Calculated properties

BaCaTe2 (R-3m) | r2SCAN meta-GGA | volume 38.0 Å³/atom
NaAgTe (Cmme) | DFT-LDA | lowest optical phonon at the zone centre (negative if imaginary) -26.78 cm⁻¹
ordered ZnGe0.5Si0.5N2 (I-42m), uniaxial strain ε = -2% along [001] | r2SCAN meta-GGA | lattice constant a 4.341 Å | lattice constant c 9.056 Å | density 5.596 g/cm³ | mean distance to the nearest neighbour 1.836 Å | shortest distance from Si to its first shell of neighbours 1.760 Å | longest distance from Si to its first shell of neighbours 1.760 Å
LaAlGa2O6 (R-3) | r2SCAN meta-GGA | lowest optical phonon at the zone centre (negative if imaginary) 97.82 cm⁻¹ | mean electronic relative permittivity 3.516 | long-wavelength refractive index (mean over directions) 1.875 | birefringence (extraordinary less ordinary index) 0.054
MgTiFe4 (F-43m) | DFT (PBEsol) (remark: doubtful) | lowest optical phonon at the zone centre (negative if imaginary) 198.5 cm⁻¹
BaRuPb2O6 (R-3) | BLYP | energy of formation -1.51 eV/atom
CsK2Co3Se6 (C2/m) | PBEsol+U | volume 21.5 Å³/atom
LiSrBi (P63/mmc) | r2SCAN meta-GGA | energy of formation -1.01 eV/atom